Relaxed structures from a DFT study of these cases:
- interstitial O in ZrB2 (P6/mmm)
- a neutral B vacancy in ZrB2 (P6/mmm)
- O trapped at a vacancy of B in ZrB2 (P6/mmm)
- a neutral Zr vacancy in ZrB2 (P6/mmm)
- O trapped at a vacancy of Zr in ZrB2 (P6/mmm)
- O migration by the interstitial mechanism in ZrB2 (P6/mmm)

They can include metastable forms, forms that only their symmetry keeps from distorting, and reference structures, such as a clean host or a free molecule. Many lattices were held, and may come from another functional. Learned potentials proposed many of the starting structures, and made any amorphous part.

A supercell (128 B, 1 O and 63 Zr atoms), relaxed in r2SCAN:
192
Lattice="6.3352 -10.9729 0 -12.6704 0 0 0 0 -14.2039" pbc="T T T"
Zr -7.904 -8.251 -14.2
Zr -4.782 -8.271 -14.198
Zr -11.098 -2.721 -14.201
Zr -9.556 -0.004 -14.198
O -1.151 -0.665 -13.83
B -4.784 -10.076 -12.434
B -1.597 -10.062 -12.429
B 1.592 -10.061 -12.441
B -6.346 -9.155 -12.417
B -3.185 -9.155 -12.418
B -0.001 -9.145 -12.432
B 3.182 -9.132 -12.411
B -6.335 -7.32 -12.415
B -3.178 -7.323 -12.429
B -0.001 -7.315 -12.431
B 3.17 -7.311 -12.423
B -7.915 -6.403 -12.424
B -4.755 -6.41 -12.43
B -1.585 -6.402 -12.431
B 1.586 -6.399 -12.428
B -7.917 -4.571 -12.428
B -4.75 -4.577 -12.429
B -1.582 -4.564 -12.441
B 1.588 -4.572 -12.423
B -9.502 -3.654 -12.423
B -6.332 -3.657 -12.433
B -3.166 -3.662 -12.428
B 0.017 -3.652 -12.411
B -9.508 -1.826 -12.416
B -6.34 -1.826 -12.43
B -3.194 -1.844 -12.392
B -11.101 -0.92 -12.415
B -7.929 -0.914 -12.43
B -4.754 -0.913 -12.429
B -1.477 -0.852 -12.441
B 4.754 -9.939 -12.273
B 0.103 -1.885 -12.276
Zr 0.001 -10.972 -10.661
Zr 3.177 -10.968 -10.668
Zr -1.583 -8.23 -10.652
Zr -3.166 -5.487 -10.659
Zr -4.746 -2.74 -10.659
Zr -1.574 -2.738 -10.668
Zr -6.326 -10.967 -10.623
Zr -7.923 -8.196 -10.613
Zr -4.754 -8.232 -10.65
Zr 1.582 -8.226 -10.649
Zr -9.5 -5.484 -10.649
Zr -6.33 -5.478 -10.648
Zr 0.002 -5.489 -10.648
Zr -11.058 -2.762 -10.613
Zr -7.91 -2.743 -10.648
Zr -9.507 -0.001 -10.65
B -4.746 -10.055 -8.871
B -1.582 -10.057 -8.878
B 1.584 -10.057 -8.881
B 4.751 -10.053 -8.867
B -6.332 -9.138 -8.869
B -3.165 -9.143 -8.874
B 0.001 -9.145 -8.877
B 3.169 -9.141 -8.876
B -6.329 -7.307 -8.866
B -3.166 -7.314 -8.878
B -0.001 -7.315 -8.879
B 3.163 -7.309 -8.864
B -7.916 -6.393 -8.867
B -4.748 -6.398 -8.876
B -1.583 -6.401 -8.877
B 1.585 -6.401 -8.872
B -7.916 -4.57 -8.87
B -4.747 -4.57 -8.877
B -1.583 -4.572 -8.883
B 1.587 -4.578 -8.865
B -9.494 -3.661 -8.866
B -6.332 -3.657 -8.876
B -3.164 -3.656 -8.884
B 0.003 -3.659 -8.874
B -9.493 -1.828 -8.867
B -6.331 -1.825 -8.876
B -3.167 -1.828 -8.876
B 0.004 -1.831 -8.868
B -11.08 -0.916 -8.868
B -7.914 -0.914 -8.876
B -4.748 -0.914 -8.883
B -1.582 -0.914 -8.885
Zr -7.919 -8.225 -7.097
Zr -4.75 -8.229 -7.101
Zr -1.584 -8.229 -7.104
Zr 1.581 -8.23 -7.102
Zr -9.501 -5.485 -7.096
Zr -6.332 -5.482 -7.099
Zr -3.167 -5.488 -7.104
Zr -0.001 -5.491 -7.102
Zr -11.083 -2.746 -7.098
Zr -7.914 -2.741 -7.099
Zr -4.751 -2.744 -7.103
Zr -1.584 -2.744 -7.107
Zr -12.669 0 -7.105
Zr -9.499 0.001 -7.1
Zr -6.336 0 -7.103
Zr -3.171 0.001 -7.108
B -4.752 -10.059 -5.331
B -1.586 -10.059 -5.327
B 1.579 -10.058 -5.334
B 4.749 -10.058 -5.334
B -6.336 -9.143 -5.33
B -3.169 -9.146 -5.326
B -0.001 -9.146 -5.328
B 3.164 -9.141 -5.332
B -6.336 -7.312 -5.327
B -3.169 -7.316 -5.327
B -0.003 -7.316 -5.327
B 3.164 -7.313 -5.327
B -7.919 -6.399 -5.326
B -4.752 -6.402 -5.326
B -1.586 -6.403 -5.329
B 1.584 -6.402 -5.329
B -7.919 -4.572 -5.326
B -4.752 -4.574 -5.328
B -1.586 -4.577 -5.332
B 1.584 -4.575 -5.327
B -9.5 -3.659 -5.327
B -6.336 -3.659 -5.323
B -3.171 -3.663 -5.335
B 0.002 -3.663 -5.333
B -9.501 -1.83 -5.326
B -6.338 -1.828 -5.327
B -3.171 -1.831 -5.333
B -0.001 -1.831 -5.335
B -11.085 -0.916 -5.33
B -7.92 -0.916 -5.327
B -4.757 -0.916 -5.334
B -1.586 -0.917 -5.345
Zr 3.156 -10.971 -3.582
Zr -4.755 -8.232 -3.55
Zr -1.587 -8.233 -3.554
Zr 1.577 -8.227 -3.556
Zr 4.75 -8.232 -3.559
Zr -6.336 -5.484 -3.552
Zr -3.172 -5.495 -3.55
Zr 0.001 -5.495 -3.556
Zr -1.588 -2.755 -3.582
Zr -7.917 -2.745 -3.55
Zr -4.753 -2.745 -3.554
Zr 1.582 -2.743 -3.559
Zr -0.002 -0.002 -3.579
Zr 3.167 -5.487 -3.547
Zr -9.508 -0.003 -3.55
Zr -6.344 0 -3.549
B -1.592 -0.92 -1.947
B -4.784 -10.077 -1.773
B -1.599 -10.063 -1.772
B 1.588 -10.06 -1.783
B 4.753 -10.063 -1.833
B -6.349 -9.181 -1.767
B -3.19 -9.158 -1.778
B -0.005 -9.146 -1.774
B 3.176 -9.149 -1.788
B -6.341 -7.333 -1.781
B -3.18 -7.326 -1.772
B -0.004 -7.318 -1.773
B 3.17 -7.322 -1.777
B -7.918 -6.411 -1.774
B -4.757 -6.414 -1.773
B -1.587 -6.406 -1.776
B 1.583 -6.402 -1.776
B -7.921 -4.573 -1.773
B -4.752 -4.574 -1.774
B -1.583 -4.567 -1.783
B 1.579 -4.567 -1.776
B -9.51 -3.653 -1.776
B -6.334 -3.658 -1.772
B -3.158 -3.656 -1.781
B 0.001 -3.65 -1.791
B -9.521 -1.825 -1.781
B -6.337 -1.828 -1.773
B -3.153 -1.82 -1.807
B -0.003 -1.826 -1.833
B -11.124 -0.909 -1.77
B -7.932 -0.913 -1.773
B -4.745 -0.908 -1.779
Zr -1.595 -8.236 0.001
Zr 1.588 -8.23 -0.001
Zr -6.336 -5.497 0
Zr -3.171 -5.491 -0.001
Zr 0.001 -5.482 -0.002
Zr 3.168 -5.487 0.001
Zr -7.928 -2.74 0.001
Zr -4.736 -2.736 0
Zr -1.559 -2.708 -0.017
Zr -6.34 -0.001 -0.001
Zr -3.123 0 -0.015
